{"compound": "rhombohedral Ga5In3As8", "space_group": "R3m, rhombohedral", "system": "R3m atomic arrangement with 12% mixed pairs", "method": "WC", "remark": "doubtful: it includes the strain energy of another functional's geometry", "E_rel (reference: R3m ordering, 38% unlike pairs) [meV per atom]": -0.619}